At the r2SCAN+D3(BJ)+SOC level, CuBiSF<sub>2</sub> in No. 63 (remark: doubtful) shows a directional harmonic mean hole mass ⟨1/m<sub>h</sub>*⟩⁻¹ of 2.461 m0.

At the r2SCAN level, LiBaSr<sub>3</sub>B<sub>3</sub>N<sub>6</sub> in No. 166 shows a calculated energy band gap of 2.7 eV.

According to BEEF-vdW, the (110) surface of NbRu<sub>3</sub>Co<sub>2</sub>Al<sub>4</sub> in No. 99 (8.5 Å film) has a density of states within about 0.2 eV of the Fermi energy of 0.754 states/eV per atom.

According to PBEsol, VHf<sub>2</sub>NbO<sub>8</sub> in No. 35 has a density of states within about 0.4 eV of the Fermi energy of 0.322 states/eV per atom, a spin polarisation in the vicinity of the Fermi level of 96.59 % and a maximum atom-resolved spin moment of 1.675 μB.